Calculated properties

BiSb3Te6 in Cm, +1% (100) biaxial strain / DFT-LDA (remark: doubtful) / density of electronic states g(E) within roughly 0.2 eV on either side of the Fermi level 0.052 states/eV per atom